Q: What does DFT (r2SCAN) give for In₂Mg₃Ni₄ (P3̄m1, no. 164)?
A: The bare plasma frequency ω_pl is 5.32 eV, the RMS Fermi velocity is 5.50 ×10⁵ m/s, the figure of merit ρ_0λ is 10.1 ×10⁻¹⁶ Ω m², the minimum plasma frequency is 4.59 eV, the maximum plasma frequency is 5.65 eV and the ρλ product along the best axis is 9.19 ×10⁻¹⁶ Ω m².

Task: estimate the DFT (r2SCAN) result for AgRh₃Zn₄ (P4/mmm, no. 123).
Answer: bare plasma frequency ω_pl 5.39 eV, RMS Fermi velocity 8.31 ×10⁵ m/s, figure of merit ρ_0λ 14.3 ×10⁻¹⁶ Ω m², minimum plasma frequency 5.23 eV, maximum plasma frequency 5.47 eV and ρλ product along the best axis 14.0 ×10⁻¹⁶ Ω m²

Task: estimate the DFT (r2SCAN) result for Pd₂Rh₅Ru (I4/mmm, no. 139).
Answer: bare plasma frequency ω_pl 6.26 eV, RMS Fermi velocity 4.11 ×10⁵ m/s, figure of merit ρ_0λ 5.62 ×10⁻¹⁶ Ω m², minimum plasma frequency 5.39 eV, maximum plasma frequency 6.65 eV and ρλ product along the best axis 5.00 ×10⁻¹⁶ Ω m²

Task: estimate the r2SCAN+rVV10 result for AsCdPSn (R3m, no. 160).
Answer: bare plasma frequency ω_pl 0.49 eV, RMS Fermi velocity 2.38 ×10⁵ m/s, figure of merit ρ_0λ 563 ×10⁻¹⁶ Ω m², minimum plasma frequency 0.32 eV, maximum plasma frequency 0.56 eV and ρλ product along the best axis 453 ×10⁻¹⁶ Ω m²

Q: What does DFT (r2SCAN) give for Cu₄SiSr (Cmmm, no. 65)?
A: The bare plasma frequency ω_pl is 5.80 eV, the RMS Fermi velocity is 6.95 ×10⁵ m/s, the figure of merit ρ_0λ is 11.0 ×10⁻¹⁶ Ω m², the minimum plasma frequency is 4.62 eV, the maximum plasma frequency is 6.48 eV and the ρλ product along the best axis is 9.02 ×10⁻¹⁶ Ω m².

Q: What does DFT (r2SCAN) give for Mg5Ge2Bi2 (Cmce)?
A: The bare plasma frequency ω_pl is 3.11 eV, the RMS Fermi velocity is 5.73 ×10⁵ m/s, the figure of merit ρ_0λ is 31.8 ×10⁻¹⁶ Ω m², the minimum plasma frequency is 1.92 eV, the maximum plasma frequency is 3.71 eV and the ρλ product along the best axis is 21.7 ×10⁻¹⁶ Ω m².

Q: What does DFT (r2SCAN) give for BiC₂GeZr₄ (P6̄m2, no. 187)?
A: The bare plasma frequency ω_pl is 5.07 eV, the RMS Fermi velocity is 6.16 ×10⁵ m/s, the figure of merit ρ_0λ is 12.4 ×10⁻¹⁶ Ω m², the minimum plasma frequency is 2.72 eV, the maximum plasma frequency is 5.90 eV and the ρλ product along the best axis is 9.28 ×10⁻¹⁶ Ω m².

Task: estimate the r2SCAN+rVV10 result for La₃P₂S (P3̄m1, no. 164).
Answer: bare plasma frequency ω_pl 3.67 eV, RMS Fermi velocity 6.95 ×10⁵ m/s, figure of merit ρ_0λ 25.8 ×10⁻¹⁶ Ω m², minimum plasma frequency 3.30 eV, maximum plasma frequency 3.85 eV and ρλ product along the best axis 23.9 ×10⁻¹⁶ Ω m²

Q: What does DFT (r2SCAN) give for CaPd₄Pt₂ (I4/mmm, no. 139)?
A: The bare plasma frequency ω_pl is 4.89 eV, the RMS Fermi velocity is 3.96 ×10⁵ m/s, the figure of merit ρ_0λ is 9.58 ×10⁻¹⁶ Ω m², the minimum plasma frequency is 4.48 eV, the maximum plasma frequency is 5.62 eV and the ρλ product along the best axis is 8.24 ×10⁻¹⁶ Ω m².

Task: estimate the DFT (r2SCAN) result for BiC₂InTi₄ (P6̄m2, no. 187).
Answer: bare plasma frequency ω_pl 3.88 eV, RMS Fermi velocity 4.88 ×10⁵ m/s, figure of merit ρ_0λ 17.1 ×10⁻¹⁶ Ω m², minimum plasma frequency 1.39 eV, maximum plasma frequency 4.65 eV and ρλ product along the best axis 12.1 ×10⁻¹⁶ Ω m²

Task: estimate the DFT (r2SCAN) result for CuGaNiPt (Pmmm, no. 47).
Answer: bare plasma frequency ω_pl 4.12 eV, RMS Fermi velocity 5.46 ×10⁵ m/s, figure of merit ρ_0λ 16.7 ×10⁻¹⁶ Ω m², minimum plasma frequency 3.40 eV, maximum plasma frequency 4.90 eV and ρλ product along the best axis 13.1 ×10⁻¹⁶ Ω m²

Task: estimate the DFT (r2SCAN) result for Ba₄Pd₃Pt (Pmm2, no. 25).
Answer: bare plasma frequency ω_pl 1.24 eV, RMS Fermi velocity 4.08 ×10⁵ m/s, figure of merit ρ_0λ 140 ×10⁻¹⁶ Ω m², minimum plasma frequency 1.03 eV, maximum plasma frequency 1.55 eV and ρλ product along the best axis 97.2 ×10⁻¹⁶ Ω m²